Relaxed structures from a DFT study of these cases:
- an O dangling bond (backed by three Hf) with added H near the interface of amorphous HfO2 on monolayer MoS2
- an O dangling bond (backed by three Hf) near the interface of amorphous HfO2 on monolayer MoS2

They can include metastable forms and reference structures, such as a clean host or a free molecule. Learned potentials proposed many of the starting structures, and made any amorphous part.

A periodic cell (H8Hf46Mo16O96S32, charge +3, net moment 1 μB), relaxed in r2SCAN+rVV10:
198
Lattice="12.6898 0 0 0 10.9897 0 0 0 19.6023" pbc="T T T"
S 1.345 1.434 1.545
S 7.665 1.441 1.519
S 10.862 1.445 1.542
S 6.078 4.181 1.532
S 9.27 4.168 1.525
S 12.457 4.169 1.532
S 1.353 6.921 1.533
S 7.664 6.927 1.505
S 10.862 6.915 1.489
S 2.935 9.686 1.544
S 9.272 9.707 1.512
S 12.466 9.682 1.497
S 4.495 1.439 1.553
S 2.921 4.177 1.573
S 4.489 6.939 1.566
S 6.078 9.689 1.555
Mo 9.26 6.017 3.046
Mo 10.871 8.756 3.028
Mo 2.916 0.521 3.113
Mo 6.09 0.525 3.096
Mo 9.259 0.533 3.068
Mo 12.441 0.508 3.081
Mo 1.336 3.257 3.115
Mo 4.51 3.265 3.111
Mo 7.675 3.273 3.069
Mo 10.856 3.277 3.088
Mo 2.924 6.011 3.115
Mo 6.093 6.017 3.081
Mo 12.44 6.011 3.068
Mo 1.341 8.753 3.075
Mo 4.507 8.763 3.11
Mo 7.676 8.761 3.058
S 1.315 1.418 4.643
S 7.681 1.447 4.633
S 10.836 1.434 4.635
S 6.112 4.193 4.638
S 9.26 4.202 4.624
S 12.431 4.199 4.64
S 1.326 6.927 4.64
S 7.691 6.938 4.613
S 10.837 6.933 4.584
S 2.914 9.665 4.65
S 6.115 9.675 4.648
S 9.282 9.656 4.566
S 12.437 9.652 4.596
S 4.511 1.433 4.661
S 2.929 4.177 4.669
S 4.525 6.926 4.654
H 9.044 10.148 6.679
H 11.124 7.454 7.114
O 2.449 2.015 7.177
H 8.985 3.447 7.227
O 11.921 10.75 7.245
H 6.311 5.417 7.43
O 12.054 7.516 7.367
O 9.151 10.83 7.351
O 11.937 2.764 7.457
O 6.741 6.285 7.538
Hf 10.704 1.238 7.598
O 1.599 4.786 7.587
O 3.645 6.614 7.598
O 5.321 3.865 7.776
O 4.301 9.792 7.783
O 1.889 9.768 7.926
O 8.902 2.813 7.96
O 5.153 1.081 8.239
Hf 3.083 0.502 8.294
Hf 1.036 2.862 8.349
Hf 3.608 4.734 8.279
O 10.887 4.998 8.271
Hf 12.631 9.32 8.379
Hf 0.149 5.858 8.54
O 7.572 8.956 8.455
Hf 3.259 8.222 8.599
Hf 6.561 2.56 8.666
Hf 5.976 10.185 8.825
O 1.287 7.495 9.004
O 7.484 0.657 9.242
O 0.993 1.109 9.269
O 9.191 6.366 9.345
Hf 7.223 7.012 9.265
O 10.7 8.847 9.378
Hf 9.086 10.044 9.399
O 10.471 0.694 9.46
O 5.31 8.066 9.531
O 2.893 3.206 9.556
O 7.435 4.431 9.599
Hf 9.505 4.312 9.731
O 0.472 4.281 9.815
O 3.748 5.506 10.162
O 3.142 0.177 10.293
O 0.429 9.699 10.319
O 12.184 6.544 10.411
O 5.927 2.523 10.526
O 11.097 3.164 10.593
O 3.044 8.277 10.711
O 8.446 8.487 10.817
O 5.772 10.551 10.756
Hf 10.23 7.343 10.936
O 8.557 2.654 10.983
O 6.498 6.235 11.112
Hf 1.149 0.515 11.175
Hf 0.867 7.942 11.157
Hf 4.613 6.987 11.282
O 8.859 10.904 11.308
Hf 7.079 1.036 11.427
Hf 10.31 1.528 11.352
O 10.242 5.329 11.393
Hf 2.968 3.961 11.471
Hf 6.803 4.151 11.599
Hf 12.189 4.661 11.643
O 1.513 5.367 11.925
Hf 4.024 10.201 11.851
O 1.782 2.288 12.072
O 11.637 8.256 12.114
O 12.042 0.729 12.211
O 4.88 4.206 12.316
O 5.206 8.605 12.479
O 2.052 10.221 12.46
Hf 8.258 9.269 12.755
O 4.546 0.645 13.02
O 6.871 2.409 13.036
O 8.193 4.658 13.035
O 9.284 7.376 12.981
O 1.505 7.858 13.004
O 3.753 6.529 13.11
O 7.122 10.848 13.172
O 9.796 1.665 13.312
O 12.299 3.548 13.355
O 9.948 9.809 13.53
O 12.19 6.118 13.598
O 2.785 4 13.683
Hf 1.796 6.05 13.968
Hf 1.322 2.573 14.137
Hf 11.061 7.916 14.066
Hf 11.18 0.328 14.159
O 6.019 5.93 14.195
Hf 8.536 3.003 14.299
Hf 5.019 7.728 14.324
Hf 5.902 0.876 14.448
Hf 8.052 6.272 14.389
O 7.183 8.3 14.379
Hf 1.609 9.433 14.365
Hf 4.643 4.444 14.473
O 12.257 9.561 14.556
O 1.706 0.523 14.655
O 3.567 9.103 14.822
Hf 11.571 4.765 15.149
O 9.992 6.148 15.123
O 4.796 2.481 15.156
O 0.937 4.55 15.307
O 12.444 1.741 15.354
O 1.398 7.514 15.352
O 7.524 1.77 15.546
O 10.193 3.254 15.466
O 7.808 4.515 15.522
O 3.442 5.819 15.465
O 5.719 10.302 15.68
O 10.181 0.524 15.837
O 9.915 8.705 15.89
O 2.263 2.578 16.108
O 11.988 6.589 16.329
O 5.25 7.793 16.353
O 7.854 6.923 16.475
O 5.283 4.494 16.622
Hf 7.09 8.891 16.572
O 1.646 9.66 16.626
Hf 1.282 0.703 16.709
Hf 3.901 9.5 16.838
Hf 11.226 2.089 17.042
Hf 4.23 2.437 17.114
Hf 10.169 7.09 17.094
O 11.832 4.101 17.152
Hf 0.832 7.725 17.216
O 8.084 10.517 17.204
O 3.339 0.514 17.31
Hf 1.224 3.977 17.281
Hf 7.192 5.069 17.332
O 12.073 0.108 17.415
Hf 3.801 5.979 17.441
Hf 10.256 10.163 17.375
Hf 7.744 1.547 17.516
O 1.616 5.919 17.835
O 3.071 7.907 17.805
O 11.616 8.435 17.943
O 5.803 1.553 17.952
O 0.533 2.206 18.013
O 3.241 3.987 18.064
O 5.663 9.411 18.15
O 9.751 1.278 18.221
O 7.813 3.435 18.169
O 9.174 5.65 18.242
O 8.969 8.482 18.269
O 5.666 6.135 18.529
H 5.863 10.292 18.506
H 9.556 4.828 18.572
H 5.821 7.03 18.86
H 8.831 8.232 19.188

A periodic cell (H8Hf46Mo16O96S32, charge +4), relaxed in r2SCAN+rVV10:
198
Lattice="12.6898 0 0 0 10.9897 0 0 0 19.6023" pbc="T T T"
S 7.67 1.397 1.521
S 10.875 1.399 1.544
S 6.084 4.139 1.541
S 9.28 4.125 1.527
S 12.471 4.126 1.539
S 1.365 6.878 1.545
S 7.673 6.884 1.514
S 10.874 6.872 1.496
S 12.48 9.639 1.508
S 9.284 9.659 1.519
S 1.358 1.39 1.559
S 4.502 1.395 1.566
S 2.932 4.133 1.587
S 4.498 6.895 1.579
S 2.946 9.643 1.56
S 6.086 9.643 1.566
Mo 9.27 5.973 3.05
Mo 10.883 8.712 3.037
Mo 2.927 0.477 3.129
Mo 6.1 0.481 3.104
Mo 9.267 0.488 3.066
Mo 12.451 0.464 3.092
Mo 1.346 3.213 3.128
Mo 4.521 3.221 3.123
Mo 7.685 3.23 3.071
Mo 10.867 3.233 3.089
Mo 2.934 5.967 3.128
Mo 6.105 5.973 3.091
Mo 12.451 5.967 3.076
Mo 1.353 8.709 3.089
Mo 4.518 8.718 3.124
Mo 7.688 8.717 3.066
S 7.694 1.405 4.635
S 10.838 1.389 4.628
S 6.126 4.148 4.645
S 9.272 4.158 4.624
S 12.436 4.154 4.644
S 1.335 6.881 4.65
S 7.705 6.894 4.619
S 10.847 6.887 4.588
S 9.293 9.617 4.572
S 12.446 9.61 4.604
S 1.324 1.376 4.655
S 4.524 1.389 4.672
S 2.94 4.134 4.68
S 4.538 6.881 4.665
S 2.925 9.62 4.663
S 6.128 9.633 4.657
H 9.014 10.114 6.701
H 11.139 7.461 7.086
O 2.475 2.05 7.163
H 9.023 3.431 7.179
O 11.857 10.684 7.212
O 12.012 2.607 7.268
O 12.066 7.533 7.347
O 9.114 10.822 7.346
H 6.272 5.419 7.453
O 6.709 6.287 7.545
Hf 10.682 1.214 7.567
O 1.566 4.799 7.59
O 3.619 6.643 7.6
O 5.294 3.89 7.787
O 4.285 9.822 7.787
O 8.944 2.815 7.927
O 1.876 9.805 7.919
O 5.142 1.108 8.244
Hf 3.072 0.528 8.295
Hf 1.001 2.864 8.264
Hf 3.575 4.762 8.272
O 10.999 4.998 8.353
Hf 12.624 9.325 8.376
Hf 0.096 5.876 8.544
O 7.553 8.987 8.46
Hf 3.232 8.255 8.601
Hf 6.562 2.588 8.655
Hf 5.96 10.22 8.829
O 1.265 7.551 9.019
O 7.479 0.684 9.246
O 1.003 1.136 9.246
Hf 7.195 7.066 9.255
O 9.117 6.415 9.389
O 10.687 8.844 9.387
Hf 9.082 10.062 9.406
O 10.472 0.706 9.453
O 5.284 8.103 9.538
O 2.863 3.232 9.554
O 7.463 4.399 9.562
Hf 9.569 4.38 9.646
O 0.486 4.239 9.835
O 3.727 5.526 10.161
O 3.134 0.203 10.3
O 0.405 9.742 10.323
O 12.202 6.553 10.443
O 5.927 2.546 10.52
O 11.114 3.187 10.584
O 3.033 8.306 10.721
O 8.43 8.526 10.833
O 5.756 10.584 10.761
Hf 10.212 7.358 10.934
O 8.556 2.667 11.011
O 6.482 6.234 11.078
Hf 1.146 0.547 11.154
Hf 0.859 7.988 11.153
Hf 10.298 1.56 11.336
Hf 4.603 7.006 11.271
O 8.861 10.929 11.313
Hf 7.079 1.056 11.421
O 10.246 5.347 11.378
Hf 2.979 3.975 11.473
Hf 6.828 4.168 11.567
Hf 12.186 4.68 11.649
O 1.514 5.364 11.927
Hf 4.014 10.212 11.852
O 1.782 2.308 12.081
O 11.629 8.279 12.122
O 12.039 0.758 12.209
O 4.894 4.219 12.312
O 5.203 8.616 12.48
O 2.031 10.241 12.461
Hf 8.251 9.292 12.76
O 6.863 2.423 13.041
O 8.194 4.675 13.032
O 9.28 7.393 12.983
O 1.513 7.869 13.003
O 4.513 0.64 13.054
O 3.756 6.537 13.105
O 7.108 10.864 13.166
O 9.806 1.678 13.319
O 12.292 3.577 13.371
O 9.945 9.83 13.54
O 12.198 6.141 13.614
O 2.79 4.019 13.686
Hf 1.804 6.066 13.967
Hf 11.201 0.332 14.124
Hf 1.319 2.607 14.126
Hf 11.056 7.932 14.059
O 6.027 5.944 14.2
Hf 8.528 3.007 14.275
Hf 5.018 7.737 14.322
Hf 5.895 0.885 14.447
Hf 8.057 6.283 14.384
O 7.182 8.313 14.383
Hf 1.609 9.438 14.359
Hf 4.653 4.456 14.458
O 1.674 0.545 14.649
O 12.258 9.567 14.559
O 3.564 9.116 14.826
O 9.997 6.163 15.125
O 4.8 2.5 15.155
Hf 11.577 4.788 15.154
O 12.438 1.758 15.335
O 0.944 4.57 15.317
O 1.393 7.528 15.358
O 7.536 1.774 15.548
O 10.197 3.264 15.468
O 7.826 4.516 15.522
O 3.454 5.842 15.459
O 5.724 10.316 15.69
O 10.218 0.53 15.844
O 9.886 8.719 15.895
O 2.26 2.591 16.11
O 11.983 6.599 16.358
O 5.255 7.806 16.352
O 7.855 6.923 16.471
O 5.287 4.504 16.622
Hf 7.096 8.894 16.569
O 1.644 9.68 16.628
Hf 1.31 0.72 16.706
Hf 3.915 9.513 16.841
Hf 11.221 2.109 17.044
Hf 4.237 2.467 17.111
Hf 10.154 7.095 17.096
O 11.836 4.11 17.158
Hf 0.832 7.742 17.221
O 8.092 10.533 17.205
O 3.349 0.531 17.298
Hf 1.226 3.993 17.287
Hf 7.187 5.082 17.331
O 12.06 0.126 17.373
Hf 3.805 5.999 17.436
Hf 10.226 10.153 17.377
Hf 7.738 1.561 17.518
O 1.616 5.935 17.828
O 3.069 7.922 17.8
O 11.594 8.471 17.935
O 5.8 1.577 17.959
O 0.527 2.198 18.006
O 3.239 4.008 18.06
O 9.752 1.309 18.216
O 7.803 3.446 18.176
O 9.171 5.655 18.244
O 5.674 9.408 18.154
O 8.939 8.481 18.263
O 5.669 6.148 18.524
H 5.877 10.276 18.535
H 9.554 4.843 18.598
H 5.824 7.039 18.867
H 8.787 8.247 19.183

A periodic cell (H8Hf46Mo16O96S32, charge +1, net moment 1 μB), relaxed in r2SCAN+rVV10:
198
Lattice="12.6898 0 0 0 10.9897 0 0 0 19.6023" pbc="T T T"
S 1.347 1.449 1.539
S 4.498 1.455 1.541
S 7.671 1.451 1.51
S 10.871 1.46 1.541
S 6.085 4.19 1.524
S 9.283 4.177 1.522
S 12.46 4.182 1.526
S 1.354 6.939 1.515
S 7.671 6.941 1.495
S 10.867 6.926 1.481
S 2.94 9.707 1.525
S 6.085 9.709 1.541
S 9.277 9.723 1.505
S 12.47 9.704 1.487
S 2.923 4.191 1.56
S 4.49 6.96 1.55
Mo 9.266 6.028 3.046
Mo 10.878 8.769 3.024
Mo 2.922 0.535 3.104
Mo 6.094 0.541 3.092
Mo 9.264 0.546 3.072
Mo 12.449 0.521 3.084
Mo 1.341 3.275 3.11
Mo 4.514 3.281 3.103
Mo 7.683 3.283 3.069
Mo 10.866 3.29 3.097
Mo 2.927 6.029 3.101
Mo 6.097 6.031 3.072
Mo 12.452 6.027 3.064
Mo 1.35 8.772 3.063
Mo 4.513 8.785 3.098
Mo 7.68 8.774 3.053
S 1.318 1.431 4.649
S 10.841 1.444 4.648
S 7.68 1.46 4.639
S 6.112 4.209 4.636
S 9.263 4.215 4.63
S 12.445 4.219 4.648
S 1.338 6.949 4.638
S 4.526 6.946 4.647
S 10.843 6.946 4.584
S 7.692 6.951 4.611
S 2.919 9.683 4.649
S 6.116 9.69 4.648
S 9.285 9.662 4.566
S 12.449 9.659 4.599
S 4.513 1.449 4.662
S 2.938 4.199 4.67
H 9.018 10.164 6.646
H 11.243 7.452 6.927
O 2.467 2.037 7.232
H 8.945 3.438 7.202
O 11.942 10.774 7.283
H 6.295 5.416 7.416
O 12.099 7.519 7.372
O 9.16 10.807 7.353
O 11.919 2.781 7.518
Hf 10.696 1.242 7.56
O 1.597 4.78 7.612
O 6.72 6.279 7.561
O 3.648 6.6 7.635
O 5.319 3.857 7.798
O 4.301 9.785 7.797
O 8.877 2.824 7.955
O 1.891 9.764 7.951
Hf 3.085 0.501 8.301
O 5.154 1.073 8.254
Hf 3.602 4.719 8.286
O 10.895 4.987 8.274
Hf 1.038 2.859 8.374
Hf 12.634 9.321 8.38
Hf 0.149 5.853 8.543
O 7.57 8.947 8.462
Hf 3.259 8.216 8.61
Hf 6.562 2.556 8.66
Hf 5.977 10.178 8.827
O 1.293 7.483 9.031
O 7.483 0.649 9.24
O 0.999 1.104 9.29
O 9.188 6.364 9.349
Hf 7.221 7.004 9.27
O 10.441 0.715 9.437
O 10.705 8.851 9.391
Hf 9.088 10.044 9.386
O 5.311 8.064 9.546
O 2.893 3.211 9.593
O 7.436 4.433 9.608
Hf 9.505 4.31 9.723
O 0.476 4.285 9.839
O 3.75 5.504 10.178
O 3.149 0.177 10.304
O 0.433 9.694 10.329
O 12.176 6.542 10.414
O 5.933 2.517 10.527
O 11.094 3.167 10.602
O 3.048 8.279 10.723
O 8.445 8.485 10.821
O 5.776 10.545 10.76
Hf 10.227 7.342 10.935
O 8.557 2.648 10.975
O 6.5 6.231 11.124
Hf 1.156 0.511 11.186
Hf 0.863 7.936 11.162
Hf 10.312 1.523 11.336
Hf 4.616 6.984 11.286
O 8.86 10.899 11.303
Hf 7.084 1.031 11.423
O 10.236 5.329 11.393
Hf 2.967 3.97 11.484
Hf 6.804 4.143 11.6
Hf 12.182 4.665 11.649
O 1.507 5.374 11.938
Hf 4.027 10.194 11.855
O 1.787 2.282 12.087
O 11.636 8.251 12.117
O 12.04 0.726 12.198
O 4.883 4.195 12.325
O 5.21 8.602 12.486
O 2.058 10.214 12.468
Hf 8.255 9.263 12.753
O 4.548 0.636 13.025
O 6.874 2.402 13.031
O 8.195 4.651 13.031
O 9.282 7.37 12.98
O 1.503 7.856 13.01
O 3.749 6.526 13.108
O 7.125 10.845 13.172
O 9.794 1.663 13.297
O 12.299 3.546 13.356
O 9.946 9.804 13.517
O 12.184 6.116 13.604
O 2.783 4.001 13.694
Hf 1.793 6.051 13.977
Hf 1.319 2.569 14.144
Hf 11.054 7.912 14.07
Hf 11.175 0.328 14.152
O 6.017 5.927 14.187
Hf 8.536 2.996 14.299
Hf 5.018 7.723 14.329
Hf 8.05 6.268 14.389
O 7.181 8.293 14.377
Hf 1.603 9.429 14.372
Hf 5.905 0.867 14.453
Hf 4.643 4.442 14.48
O 12.251 9.56 14.546
O 1.703 0.516 14.655
O 3.558 9.089 14.824
O 4.79 2.472 15.148
O 9.99 6.14 15.12
Hf 11.566 4.759 15.157
O 12.439 1.737 15.345
O 0.935 4.548 15.31
O 1.378 7.512 15.356
O 7.521 1.765 15.544
O 10.189 3.248 15.459
O 7.798 4.509 15.508
O 3.443 5.829 15.463
O 5.71 10.286 15.665
O 10.175 0.514 15.814
O 9.919 8.691 15.871
O 2.255 2.571 16.104
O 11.985 6.569 16.341
O 5.245 7.783 16.351
O 7.852 6.912 16.464
O 5.28 4.49 16.602
Hf 7.084 8.876 16.586
O 1.637 9.654 16.626
Hf 1.27 0.697 16.711
Hf 3.897 9.494 16.84
Hf 11.22 2.076 17.041
Hf 4.225 2.429 17.11
O 11.827 4.089 17.148
Hf 10.17 7.091 17.099
Hf 0.821 7.718 17.227
O 8.076 10.51 17.165
O 3.332 0.507 17.297
Hf 1.219 3.969 17.285
Hf 7.198 5.057 17.331
O 12.069 0.099 17.403
Hf 3.798 5.976 17.445
Hf 10.254 10.165 17.363
Hf 7.74 1.533 17.52
O 1.613 5.913 17.829
O 3.063 7.9 17.791
O 5.795 1.549 17.93
O 11.605 8.434 17.927
O 0.528 2.199 18.002
O 3.239 3.984 18.043
O 7.826 3.421 18.139
O 5.654 9.403 18.136
O 9.746 1.256 18.195
O 9.166 5.643 18.219
O 8.95 8.486 18.245
O 5.666 6.089 18.506
H 5.849 10.258 18.548
H 9.541 4.861 18.641
H 5.826 6.895 19.012
H 8.817 8.294 19.179
